| Crystal | Symmetry | Theory | Result |
|---|---|---|---|
| tetragonal LaCo₂B₂C | I4/mmm, No. 139 | r2SCAN | electronic density of states at the Fermi level N(EF) 0.35 per eV per atom |
| Ba3Si2N2 | P21/m | r2SCAN+rVV10 | formation energy per atom -0.88 eV per atom |
| tetragonal Sc₅Ru₄Cd | P4/mmm, No. 123 | r2SCAN | 3d orbital population per Sc atom (occupied states) 1.8; occupied Sc 3d band center relative to the Fermi level -1.83 eV; 4d orbital population per Ru atom (occupied states) 7.6; occupied Ru 4d band center relative to the Fermi level -1.80 eV; 4d orbital population per Cd atom (occupied states) 9.9; occupied Cd 4d band center relative to the Fermi level -9.08 eV |
| eitelite Na₂Mg(CO₃)₂ | - | GW (G0W0@r2SCAN) | computed bandgap 8.82 eV |